Simulation summary

Q: What does RPBE on r2SCAN geometries give for niobium-site titanium in NbAl3 intermetallic (I4/mmm, tetragonal) (remark: not checked against measurements)?
A: The solution energy (against bulk Ti and bulk Nb) is 0.17 eV.

Task: estimate the DD-r2SCAN result for lanthanum-site antimony in hexagonal La2O3 (P-3m1, trigonal) (spin-polarized, total moment 0 μB at charge state +2 and 1 μB at charge state +1, not the lowest-energy structure but a metastable one at charge state +2) (remark: one charge is never the lowest (negative U); such values missed their lab check).
Answer: vertical emission energy if radiative (electron capture at charge +2) 1.94 eV and vertical photoionization energy (electron release from charge +1) 5.12 eV